Formula  Case  Functional  Remark  Result
SiH<sub>3</sub>SiH<sub>2</sub>(ads) → SiH<sub>3</sub>(ads) + SiH<sub>2</sub>(ads) on IrSi(011) with Si termination, axes b < a < c  -  RPBE//rev-vdW-DF2  not checked against measurements; an adsorbate has partly split  ΔE<sub>rxn</sub> (species adsorbed separately) -0.62 eV
AlF<sub>2</sub>I* dissociation to AlF<sub>2</sub>* + I* on the (110) face of the γ phase of TiAl, Al-terminated  -  RPBE//rev-vdW-DF2  this method puts whole depositions too far uphill  ΔE<sub>rxn</sub> (species adsorbed separately) 0.21 eV
pristine Mo(110)  reaction [C8H17S]* + MoCl5 → Cl* + [C8H17S]MoCl4* at a full inhibitor layer of 1-octanethiol (bound by OctSH → C8H17S* + ½ H2; 5.9 per nm²), surface cell area 1.54 nm²  optB88-vdW//r2SCAN+rVV10  not checked against measurements; its electronic state is in doubt  E(adsorbed products) − E(separated reactants) -0.56 eV
otherwise unpassivated Ge(001)-(2×1) with Si in the topmost layer  reaction H* + H* → H2(g) (recombinative desorption) at the two atoms of one dimer (Si-H and Si-H), 2.56 nm² supercell  r2SCAN+rVV10  not checked against measurements  reaction energy ΔE<sub>r</sub> to the isolated products 2.12 eV; reaction energy with products still adsorbed 2.07 eV; desorption energy E<sub>des</sub> (gaseous product) 0.05 eV
the reaction [CH3][N]1[SiH]2[N]([CH3])[C]12[CH3]* → cyclo[C(CH3)N(CH3)SiHN(CH3)]* on Ir(111)  -  optB88-vdW//rev-vdW-DF2  not checked against measurements; a pose with a barely broken bond is lower  ΔE<sub>rxn</sub> (species adsorbed separately) -0.59 eV
amorphous-phase Si<sub>3</sub>N<sub>4</sub>  reaction Si-N + HCl → Si-Cl + H-N of one molecule with one Si-N bond, for one 1.74 Å Si–N bond chosen for its low-energy transition state, attacked Si coordinated by 4 N, leaving N by 3 Si, Si–N–Si angles 91° and 124° to that bond  PBE0-D3(BJ) on r2SCAN+rVV10 geometries  the same calculation in r2SCAN+rVV10 missed its lab check on reaction energies; a learned potential made the glass; the molecule falls apart with no barrier; the attacked bond doesn't fully break  energy change on reaction, starting from the free gas and the gas-free glass (negative when favoured) 1.20 eV
bare Cu(111)  reaction RuO4 → RuO3* + O* at a full inhibitor layer of hexafluoroacetylacetone (enol) (bound by Hhfac → C5HO2F6* + ½ H2; 2.7 per nm²), 1.48 nm² cell  r2SCAN+rVV10  not checked against measurements; the inhibitors move aside, over an unknown barrier  E(adsorbed products) − E(separated reactants) -2.98 eV
the reaction HI* + O* → OH* + I* on Si-terminated hexagonal MoSi2(10-11)  -  RPBE//rev-vdW-DF2  not checked against measurements; the surface itself rearranges  ΔE<sub>rxn</sub> (species adsorbed separately) -1.08 eV
Al–acac bond scission (Al(acac)Cl2* → AlCl2* + acac*) over Al/Ir-terminated IrAl(110)  acac: acetylacetonate  r2SCAN+rVV10//rev-vdW-DF2  this method puts whole depositions too far uphill  ΔE<sub>rxn</sub> (species adsorbed separately) 0.64 eV
otherwise adsorbate-free GaAs(110) surface  reaction PH2* → PH* + H* (decomposition of an adsorbed fragment; the group's H moves to a surface As atom that is three or more bonds from its site, and its P atom bonds to a surface Ga atom that is two bonds from its site) at two bonded surface atoms (Ga-PH2 and As-H), 1.35 nm² supercell  HSE06-D3(BJ)//r2SCAN+rVV10  not checked against measurements  reaction energy (negative = exothermic) 1.37 eV; reaction energy to the product at the most stable site found 0.55 eV
reaction HBr* + O* → OH* + Br* on Mo/N-terminated β-Mo2N(001)  -  RPBE//rev-vdW-DF2  not checked against measurements  ΔE<sub>rxn</sub> (species adsorbed separately) -1.72 eV
non-crystalline SiO<sub>2</sub> with 4.1 surface OH groups per square nanometer  reaction [C2H3O2]* + Ru(dmpd)2 → dmpd* + [C2H3O2]Ru(dmpd) (Ru(dmpd)2 = bis(2,4-dimethylpentadienyl)ruthenium) at a full inhibitor layer of acetic acid (bound by AcOH + OH* → C2H3O2* + H2O; 3.4 per nm²), surface cell area 1.45 nm²  HSE06-D3(BJ)//r2SCAN+rVV10  not checked against measurements; one patch of a glass that a learned potential made; the by-product is still bonded; the slab has a lower form  reaction energy to the intermediate prior to byproduct loss, referenced to infinitely separated reactants 0.30 eV